Computed values

1. Mo3V3Si2 [R32], applied [1-100]–[0001] shear of +1.8%: DFT-HSE06 DOS within ~0.2 eV of E_F 0.281 states/eV per atom, E(ε) − E(0) 2.099 meV per atom, τ_shear 2.754 GPa
2. Ta2AlC MAX phase [P63/mmc]: optB86b-vdW formation enthalpy -0.57 eV/atom
3. NaCl-type HgO, initial space group I4/mmm: DFT-PBEsol (remark: doubtful) real refractive index (193 nm) 1.532 [measured: HgO (phase not stated): refractive index 2.37 (at 589 nm, lower of two listed values)]
4. ordered Cd0.75Zn0.25Te0.5Se0.5 [Pm], P1 chemical order, 58% hetero-pairs: DFT-PBEsol m_e* 0.05 m_0
5. Sr2MgTe3 [P-3m1], P3m1 order with 17% unlike pairs: DFT-PBEsol formation enthalpy -1.40 eV/atom
6. Mo4Hf5 [P-3m1]: DFT-HSE06 DOS within ~0.2 eV of E_F 0.756 states/eV per atom
7. CdAg2SiSe3Te [Cm], at 1.5 GPa: DFT-HSE06 longest Te bond length in the first coordination shell 2.805 Å, relative volume change -2.922 %
8. VCo2Si2 [I4/mmm]: DFT-PBEsol formation enthalpy -0.40 eV/atom
9. Ge7Si2C [R3m]: DFT-PBEsol cell volume per atom 19.9 Å³/atom
10. FePd7 [Fm-3m]: SevenNet-0 (machine-learned potential) lowest optical phonon frequency at Γ (imaginary shown as negative) 23.97 cm-1
11. NaCa3Ta4N8 [R-3m], +1.5% uniaxial strain along [11-20], other dimensions held: DFT-r2SCAN mean nearest-neighbour distance 2.227 Å, minimum first-shell distance around Na 2.455 Å, longest Na bond length in the first coordination shell 2.471 Å
12. YUO4 [P4/mmm]: DFT-PBEsol cell volume per atom 12.3 Å³/atom